First-principles data

RbLaZr7O16 (space group R3), helium interstitial (He_i)
functional: DFT-r2SCAN
remark: in a cell of 25 atoms
binding energy of one added He atom: -0.86 eV
volume that one added He atom takes up: 2.2 Å³

α-FeP4 (space group P21/c), helium interstitial (He_i)
functional: DFT-r2SCAN
remark: in a cell of 30 atoms
binding energy of one added He atom: -2.17 eV
volume that one added He atom takes up: 6.3 Å³

Ti4TaN6 (space group C2/m), helium interstitial (He_i)
functional: DFT-r2SCAN
remark: in a cell of 22 atoms
binding energy of one added He atom: -1.07 eV
volume that one added He atom takes up: 2.2 Å³

Sc2NbAlC2 (space group P63/mmc), helium interstitial (He_i)
functional: DFT-r2SCAN
binding energy of one added He atom: -1.14 eV
volume that one added He atom takes up: 5.3 Å³
change of the cell's net moment with one He atom added: 0.00 μB

AcW4Mo2N9 (space group Amm2), helium interstitial (He_i)
functional: DFT-r2SCAN
binding energy of one added He atom: -0.32 eV
volume that one added He atom takes up: 1.1 Å³
change of the cell's net moment with one He atom added: 0.00 μB

La6Ce3N10 (space group C2/m), helium interstitial (He_i)
functional: DFT-r2SCAN
binding energy of one added He atom: -0.28 eV
volume that one added He atom takes up: 1.4 Å³
change of the cell's net moment with one He atom added: 0.00 μB

PaPt2In (space group P21/m), helium interstitial (He_i)
functional: DFT-r2SCAN
binding energy of one added He atom: -2.12 eV
volume that one added He atom takes up: 12.2 Å³
change of the cell's net moment with one He atom added: 0.00 μB

YbRh3Ge2 (space group Imma), interstitial He
functional: DFT-r2SCAN
binding energy of one added He atom: -1.40 eV
volume that one added He atom takes up: 3.3 Å³
change of the cell's net moment with one He atom added: 0.03 μB